CoSi2 (Fm-3m), free-standing 0.75 nm thick (110) film, 4 atomic layers, with 5 O atoms/nm² adsorbed in an ordered layer on the top face | RPBE on rescaled r2SCAN geometries (remark: not checked against measurements) | adsorption energy per O atom relative to ½ O2 (negative = bound, no ZPE) -3.33 eV
gaseous SiHMe(OEt)2, name: diethoxy(methyl)silane (DEMS) | CCSD(T)//ωB97X-D3(BJ) (remark: not checked against measurements) | vertical IE 10.38 eV | adiabatic ionization potential 9.48 eV
reaction Al(dmap)(CH3)* → Al(dmap)* + CH3* on Ni(111), dmap: 1-dimethylamino-2-propoxide | optB88-vdW//rev-vdW-DF2 (remark: this method puts whole depositions too far uphill) | Δ_rE for separately adsorbed species -0.10 eV
amorphous TiO2 surface with OH groups at a density of 4.1 nm⁻², following the adsorption step Ru(PhEt)(Et-chd) + O-H* → O-Ru(PhEt)(Et-chd·H)*, reaction Ru(PhEt)(Et-chd·H)* + H2 → RuH(PhEt)(Et-chd·H)* + H* (with that H on an atom that held the fragment), 1.46 nm² cell, gas at 10 Pa | transition-state theory on rev-vdW-DF2//r2SCAN+rVV10 (remark: not checked against measurements; a lower path may exist; one patch of a glass that a learned potential made; the precursor's own reaction is doubtful; with estimated vibrations) | log10 of the rate constant from the adsorbed state in s⁻¹ at 250 °C -0.5
hafnon (HfO4Si), Si on the Hf site (SiHf), charge 0, atom: O with 1 Si at 1.59 Å and 1 Hf at 1.99 Å, 3.0 Å from the defect | PBEsol ΔSCF on r2SCAN geometries (remark: such values missed their lab check) | O 1s core-level binding energy shift from the defect-free crystal -0.89 eV
initially pristine α-Al2O3(0001) with HCl adsorbed at 15.3 nm⁻², 1.37 nm² cell | r2SCAN+rVV10 (remark: a rebuilt layer, which a real surface needn't reach) | number of back bonds broken in the simulation cell 49
4H-SiC(000-1) with single-bilayer steps and hydrogen passivation everywhere but the reaction site, reaction SiHCl3(g) → SiHCl2* + Cl* (dissociative adsorption; SiHCl2 goes to the C atom and Cl to the Si atom) at an atom of a step's edge and a top atom bonded to it (bare Si and bare C), 2.62 nm² cell | r2SCAN+rVV10 | new Si-C bond length in the product 1.85 Å | new Cl-Si bond length in the product 2.11 Å
CH3N(CH2)CH2CH2N(CH3)CH3 ligand loss, Co(CH3N(CH2)CH2CH2N(CH3)CH3)Cl2* → CoCl2* + CH3N(CH2)CH2CH2N(CH3)CH3*, on the Co/Si-terminated (100) face of CoSi | optB88-vdW//rev-vdW-DF2 (remark: this method puts whole depositions too far uphill) | Δ_rE for separately adsorbed species -0.36 eV
gaseous IrCp(NH3), name: ammine(cyclopentadienyl)iridium | ωB97M-V//ωB97X-D3(BJ) | iridium 5d content of the orbital vacated by vertical electron removal 51 % | carbon 2p content of the orbital vacated by vertical electron removal 43 % | contribution from outside the free atoms' occupied shells to the orbital emptied by vertical ionisation 5 % | √⟨r²⟩ of the orbital emptied upon vertical ionization 1.8 Å
Al-doped rutile TiO2 with 2 Al replacing Ti and 1 O vacancy per 16 formula units, lowest arrangement found, stress-free, space group Cm, the ideal rutile cell's axes a ≤ b | DFT-PBEsol (remark: not checked against measurements) | lattice parameter a 4.580 Å | b lattice parameter 4.580 Å | c-axis lattice constant 2.933 Å | V per formula unit 30.76 Å^3 | maximum lattice angle deviation from 90° 1.1 deg
an isolated pair of neutral Zn and Ru atoms, lowest electronic state found, relative to the separate atoms | scalar-relativistic LDA (remark: not checked against measurements) | interaction energy at a separation of 0.7 Å 585.6 eV | interaction energy at a separation of 0.8 Å 343.6 eV | interaction energy at a separation of 0.9 Å 210.3 eV | interaction energy at a separation of 1 Å 130.9 eV | interaction energy at a separation of 1.1 Å 81.69 eV | interaction energy at a separation of 1.2 Å 51.05 eV
Si(100)-(2×1), with one H on each dimer atom, F atom (bonded to Si of the surface; one of 2 alike) of reacted SF6 (split into F4S (with no bond to the surface) and 2 × F (on Si)), coverage 0.85 per nm² | r2SCAN+rVV10 (remark: other products may be lower) | r(F_ads–Si_surf) 1.60 Å | height above the topmost non-hydrogen atom of the adsorbate-free surface 1.2 Å
initially bare Al(100), after adsorbing 3.1 Cl per nm², reaction HCl(g) → Cl(surface) + 1/2 H2(g), 1.27 nm² cell | r2SCAN+rVV10 (remark: this method missed its lab check; a rebuilt layer, which a real surface needn't reach) | average reaction energy from zero to this coverage -1.40 eV
dissociation of adsorbed Mo(CH2CHCHCH2)3 into adsorbed Mo(CH2CHCHCH2)2(CH2CHCHCH) and H on Mo(110) | harmonic transition-state theory on RPBE//rev-vdW-DF2 (remark: the barrier may be far too high, as the path may not begin at the reactant's lowest pose) | base-10 logarithm of the forward reaction rate constant in s⁻¹ at 200 °C -22.3 | base-10 logarithm of the forward reaction rate constant in s⁻¹ at 300 °C -16.1 | base-10 logarithm of the forward reaction rate constant in s⁻¹ at 400 °C -11.8 | log10 of the backward rate constant in site⁻¹ s⁻¹ at 300 °C and unit coverages -26.0 | log10 of the reactive sticking coefficient at 300 °C -5.7
reaction CuI* → Cu* + I* on Al-terminated θ-CuAl2(001) precovered with 10.9 Al per nm², 1.46 nm² cell | r2SCAN+rVV10//rev-vdW-DF2 (remark: the same calculation in rev-vdW-DF2 missed its lab check on clean surfaces' barriers; the saddle has no imaginary mode on a rigid slab) | reverse barrier height, E_b,rev, from products at infinite separation on the surface 0.60 eV | E_TS − E(gas-phase reactant) -4.02 eV | transition-state destabilisation relative to the clean surface, both energies referenced to the gas (positive = less stable) -0.63 eV
gaseous Sb(SiH3)3, name: tris(silyl)antimony | ωB97X-D3(BJ) | zero-point energy correction 2.078 eV
Se-doped InP (F-43m, 7.3×10²⁰ cm⁻³, 3.7% of P sites substituted), periodic array of neutral dopants, at the undoped r2SCAN+rVV10 lattice, no spin-orbit coupling | DFT-r2SCAN (remark: not checked against measurements) | v_doped/v_undoped (band velocity at the Fermi surface, supercell folding corrected) 0.98 | Bloch spectral weight of the unfolded band at the Fermi level E_F 97 % | contribution of selenium orbitals to the band on the Fermi surface (FS) 3.4 % | band weight on replaced host atom (undoped, at FS) 1.4 %
Mg,O-codoped wurtzite AlN with 2.08% of the cation sites occupied by Mg and 2.08% of the anion sites by O, stress-free, one quasi-random Al47MgN47O cell | DFT-PBEsol (remark: not checked against measurements) | lattice parameter a 3.117 Å | c-axis lattice parameter 4.985 Å
amorphous WO3 with 4.1 OH per nm² (a model of tungsten's native oxide), reaction O-H* + Hf(NMe2)4 → O-Hf(NMe2)3* + HNMe2 (Hf(NMe2)4 = tetrakis(dimethylamido)hafnium) at a full inhibitor layer of acetic acid (bound by AcOH + OH* → C2H3O2* + H2O; 3.4 per nm²), less one molecule per cell,, 1.46 nm² cell | rev-vdW-DF2//r2SCAN+rVV10 (remark: not checked against measurements; may be too low, as electrons probably enter the slab's coarsely sampled conduction band; one patch of a glass that a learned potential made) | energy of the adsorbed products relative to the separated reactants -1.50 eV
H_i defect in amorphous In-Zn oxide, cation ratio In:Zn = 1:5, 150-atom sample no. 6 | DFT-r2SCAN (remark: a learned potential made the glass; not checked against measurements; the RPA puts such levels lower in energy) | charge transition level ε(+1/-1) below the CBM using the lowest-energy site of each charge state (-1 state restricted to the hydride) -0.96 eV | energy separation E_C − E_T for the +1/-1 transition between the lowest-energy sites of the two charge states -0.96 eV
cleavage of C2H2* into 2 CH* on Si-terminated MoSi2(112) in its tetragonal phase | rev-vdW-DF2 (remark: the surface itself rearranges) | C···C distance in the TS, breaking bond 2.24 Å | magnitude of the imaginary frequency at the transition state in the rigid-slab approximation 154 cm⁻¹ | net Bader charge on the adsorbate in the activated complex -2.51 e | zero-point energy contribution to the forward activation barrier -0.08 eV
Rh (Fm-3m), cleavage through a sheet of As on Rh sites in the (111) plane, 4.0 As per nm² or 1 per 4 primitive cells of the plane, neutral cell, cut between atomic planes 2.19 Å apart, with As on the relaxed surface after cleaving | DFT-r2SCAN | electron work function (of the face with As) 4.83 eV
wurtzite Al0.67Sc0.33N doped with 16.7% Lu on the cation sites, stress-free, one quasi-random Al24Sc16Lu8N48 cell, single domain | DFT-PBEsol (remark: not checked against measurements) | second-order elastic constant C11 259 GPa | second-order elastic constant C12 155 GPa | second-order elastic constant C13 133 GPa | second-order elastic constant C33 133 GPa | second-order elastic constant C44 102 GPa
monoclinic HfO2 (P2_1/c, no. 14), Br atom occupying an O lattice site (BrO), on the O site with 3 Hf neighbours at a mean 2.08 Å, net spin 1 μB at charge 0 and 0 μB at charge -1 | DFT-r2SCAN (remark: one charge would lose its carrier to a band) | mass-weighted lattice relaxation ΔQ between the 0 and -1 charge states 1.52 amu^½ Å | ΔR_max between charge states 0 and -1 0.11 Å